Calculated properties

1. BaSrRhGe (space group R3m), -1% biaxial strain in the (0001) plane: SG4 atomic volume 33.5 Å3/atom